crystal, case, method, remark, ε∞ along a, clamped-ion permittivity along the b axis, c-axis electronic dielectric constant
rutile TiO2 with 1 Mg for Ti and 2 Sb for Ti in 8 formula units, "lowest arrangement found, stress-free, space group Imm2, the ideal rutile cell's axes a ≤ b", PBEsol, the same calculation in PBEsol on the r2SCAN+rVV10 structure missed its lab check; its symmetry isn't settled, 5.67, 5.67, 6.35
anatase cell of 8 TiO₂ units with 1 In and 1 Sb occupying Ti positions, "energetically preferred among sampled configurations, mechanically free, P1 structure, axes a ≤ b of the anatase parent cell", r²SCAN+rVV10, "not checked against measurements; from finite fields, so perhaps 2-3% low", 5.31, 5.20, 5.04
RP Sr₂TiO₄, "(001) film clamped to the lattice of LaNiO3, space group I4/mmm, the ideal Ruddlesden-Popper cell's axes a ≤ b", PBEsol, the same calculation in PBEsol on the r2SCAN+rVV10 structure missed its lab check, 5.19, 5.19, 4.80
perovskite CaTiO3 with 1 Y for Ti and 1 interstitial H in 8 formula units, "lowest arrangement found, stress-free, space group P1, pseudocubic axes a ≤ b ≤ c", PBEsol on r²SCAN+rVV10 geometries, this method missed its lab check, 5.49, 5.39, 5.32
rutile-type TiO₂ with 1 La on the Ti sublattice and 1 F on the O sublattice per 16-formula-unit cell, "energetically most favorable arrangement found, stress-free monoclinic cell (Cm), referred to ideal rutile axes with a ≤ b", PBEsol on r²SCAN+rVV10 geometries, this method missed its lab check; the rutile cell is partly reconstructed; the rutile cell can't hold a distortion that may lower it, 6.62, 6.70, 7.78
a (110) superlattice of rutile TiO2 and SnO2, "2 and 2 cation planes in turn, stress-free, space group P-1, the ideal rutile cell's axes a ≤ b", PBEsol, the same calculation in PBEsol on the r2SCAN+rVV10 structure missed its lab check, 5.21, 5.13, 6.18
rutile TiO2 with 2 Sr for Ti and 2 O vacancies in 8 formula units, "lowest arrangement found, stress-free, space group P1, the ideal rutile cell's axes a ≤ b", PBEsol, the same calculation in PBEsol on the r2SCAN+rVV10 structure missed its lab check; the rutile cell is probably only metastable; the rutile cell is partly reconstructed; functionals give different forms of the rutile cell, 4.54, 4.76, 4.96
superlattice of alternating (110) layers of perovskite SrTiO₃ and LaScO₃, "cation planes per layer: 1 and 1, stress: zero, space group: P21, axes: pseudocubic with a ≤ b", PBEsol, the same calculation in PBEsol on the r2SCAN+rVV10 structure missed its lab check, 5.32, 5.46, 5.28
rutile TiO2, "(110) film strained 50% of the way to the lattice of IrO2, space group Cmm2, the ideal rutile cell's axes a ≤ b", PBEsol on r²SCAN+rVV10 geometries, this method missed its lab check, 7.54, 7.54, 8.33
rock-salt MgO with 1 Be for Mg in 16 formula units, "(001) film clamped to the lattice of VN, space group Cm, pseudocubic axes a ≤ b", LDA, the same calculation in PBEsol on the r2SCAN+rVV10 structure missed its lab check, 3.08, 3.08, 3.16
anatase polymorph of TiO₂ with substitution of 1 Ti by B and 1 O by F in every 8 formula units, "energetically preferred among sampled configurations, mechanically free, P1 structure, axes a ≤ b of the anatase parent cell", LDA, the same calculation in PBEsol on the r2SCAN+rVV10 structure missed its lab check, 6.02, 5.66, 5.76
perovskite SrTiO₃ with 2 Ti replaced by Zr in a supercell of 8 formula units, "stress-free SQS, single configuration, sp. gr. Cc, pseudocubic c ≥ b ≥ a", PBEsol, the same calculation in PBEsol on the r2SCAN+rVV10 structure missed its lab check, 5.64, 5.64, 5.35
rutile TiO2 with 2 Al for Ti and 1 O vacancy in 8 formula units, "lowest arrangement found, (001) film at -1% biaxial strain, space group Cm, the ideal rutile cell's axes a ≤ b", PBEsol, the same calculation in PBEsol on the r2SCAN+rVV10 structure missed its lab check, 5.59, 5.59, 6.48
RP Ca₄Sn₃O₁₀, "P21/c, fully optimized at zero pressure, axes referred to the Ruddlesden-Popper aristotype, a ≤ b", LDA, the same calculation in PBEsol on the r2SCAN+rVV10 structure missed its lab check; the Ruddlesden-Popper cell can't hold tilts that may lower it, 4.14, 4.14, 4.08
RP Sr₂TiO₄, "(001) film coherently strained by +0.5% in plane, I4/mmm, undistorted RP cell frame with a ≤ b", PBEsol, the same calculation in PBEsol on the r2SCAN+rVV10 structure missed its lab check, 5.11, 5.11, 4.84
perovskite SrTiO₃ with 4 Sr replaced by Ba in a supercell of 8 formula units, "one quasi-random cell, (001) film clamped to the lattice of SrRuO3, space group P42mc, pseudocubic axes a ≤ b", PBEsol on r²SCAN+rVV10 geometries, this method missed its lab check; for one orientation of the dopants, 6.34, 6.34, 5.71
perovskite SrTiO₃ with 4 Sr replaced by Ca in a supercell of 8 formula units, "single SQS, (001) film under +2% biaxial strain, space group Pm, pseudocubic axes a ≤ b", LDA, the same calculation in PBEsol on the r2SCAN+rVV10 structure missed its lab check; for one orientation of the dopants, 5.46, 5.76, 5.99
anatase TiO2 with 1 Mg for Ti and 2 Ta for Ti in 8 formula units, "lowest arrangement found, stress-free, space group Cm, the ideal anatase cell's axes a ≤ b", LDA, the same calculation in PBEsol on the r2SCAN+rVV10 structure missed its lab check, 6.00, 5.98, 5.43
anatase cell of 16 TiO₂ units with Ga occupying 3 of the Ti sites and 1 of the interstitial sites, "energetically preferred among sampled configurations, mechanically free, P1 structure, axes a ≤ b of the anatase parent cell", PBEsol on r²SCAN+rVV10 geometries, this method missed its lab check, 6.10, 6.14, 5.72
rutile TiO2 with 1 In for Ti and 1 V for Ti in 8 formula units, "lowest arrangement found, stress-free, space group P1, the ideal rutile cell's axes a ≤ b", PBEsol on r²SCAN+rVV10 geometries, this method missed its lab check, 6.59, 6.51, 7.77
"Sr₃Ti₂O₇:La,Na (RP structure, 1 La_Sr and 1 Na_Sr per 2 f.u.)", "lowest arrangement found, stress-free, space group P1, the ideal Ruddlesden-Popper cell's axes a ≤ b", PBEsol on r²SCAN+rVV10 geometries, this method missed its lab check, 5.47, 5.49, 5.02
rutile TiO2 with 1 Be for Ti and 2 Sb for Ti in 8 formula units, "lowest arrangement found, stress-free, space group P1, the ideal rutile cell's axes a ≤ b", PBEsol, the same calculation in PBEsol on the r2SCAN+rVV10 structure missed its lab check; the rutile cell is partly reconstructed, 5.49, 5.58, 6.14
Y-doped rutile TiO₂ with 2 Y replacing Ti and 1 O vacancy per 8 formula units, "coherent epitaxial (101) film on SnO₂, most stable of the arrangements tested, P1 structure, in the ideal rutile frame", PBEsol, the same calculation in PBEsol on the r2SCAN+rVV10 structure missed its lab check, 5.31, 5.29, 5.90
Al-doped rutile TiO₂ with 2 Al replacing Ti and 1 O vacancy per 16 formula units, "lowest arrangement found, (100) film at -2% biaxial strain, space group Cm, the ideal rutile cell's axes", LDA, the same calculation in PBEsol on the r2SCAN+rVV10 structure missed its lab check; the rutile cell can't hold a distortion that may lower it, 6.34, 6.09, 7.66